## V₅C₂ (space group C2/c), gap: HSE06
Meep, on r2SCAN results
mask-induced best-focus difference between two pitches: 7.1 nm
dense-line contrast of the mask: 92.9 %

## TbAlSi₂ (space group P3̄m1), gap: HSE06
an index that was given by hand results
remark: with an index that was given by hand
mask-induced best-focus difference between two pitches: 11.7 nm
thickness for OD 3 at 193 nm: 46 nm
dense-line contrast of the mask: 91.9 %
film refractive index at 193 nm: 1.20
film k at 193 nm: 2.38

## Mg₂B (space group P3̄m1), gap: HSE06
Meep, on PBEsol results
mask-induced best-focus difference between two pitches: 7.8 nm
dense-line contrast of the mask: 95.6 %

## InS (space group P63/mmc), gap: HSE06
Meep, on r2SCAN+rVV10 with the gap of HSE06 results
mask-induced best-focus difference between two pitches: 7.3 nm
dense-line contrast of the mask: 95.4 %

## Hf₂ZrO (space group Cc), gap: HSE06
Meep, on r2SCAN results
mask-induced best-focus difference between two pitches: 6.6 nm
dense-line contrast of the mask: 95.5 %

## TiNb₂C₃ (space group C2/m), gap: HSE06
Meep, on r2SCAN+rVV10 results
mask-induced best-focus difference between two pitches: 5.9 nm
dense-line contrast of the mask: 94.4 %

## RuTaO₄ (space group C2/m), gap: HSE06
Meep, on r2SCAN results
mask-induced best-focus difference between two pitches: 9.6 nm
dense-line contrast of the mask: 99.8 %

## alpha-ditantalum carbide, gap: HSE06
Meep, on r2SCAN results
mask-induced best-focus difference between two pitches: 5.6 nm
dense-line contrast of the mask: 96.1 %